When ZrTa3Ir4Si4 (Pm) is calculated with r2SCAN, the lattice constant a is 6.437 Å, the lattice constant b is 3.823 Å and the lattice constant c is 7.304 Å.
When a tin-for-niobium substitution (Sn_Nb) (5-fold site) in BaNb4O6 (P4/mmm) (substitution level 1/16) is calculated with r2SCAN, the density of states within about 0.4 eV of the Fermi level is 0.199 states/eV per atom.
When BaAg2Sb2 (P4/nmm) is calculated with PBEsol, the formation energy is -0.53 eV per atom.
When a (11-20) film of ordered InP0.75As0.25 (parent-cubic {110} orientation, thickness of about 10 Å, with replacement of the outermost arsenic by antimony) is calculated with PBEsol, the electron affinity is 4.13 eV.
We ran SevenNet-0 (machine-learned potential) on MgTi5N6 (C2/m) and found that its volume is 9.7 Å³ per atom.
When the (101) surface of IrRh2Al3 (P4/mmm) (11.3 Å film) is calculated with HSE06, the work function is 3.89 eV.
We ran rMS-RPBEl on a neutral vacancy on the lanthanum sublattice (V_La) (site 1 of 5) in MgLa14Bi (P4/mmm) (relative to the pure elements, supercell of 32 atoms) (remark: doubtful: it includes the strain energy of another functional's geometry) and found that its formation energy is 1.33 eV.
When a platinum-for-boron substitution (Pt_B) in Mg3BN3 (P4/mmm) (substitution level 1/8) is calculated with r2SCAN (remark: doubtful), the net spin moment of the cell is 3 μB.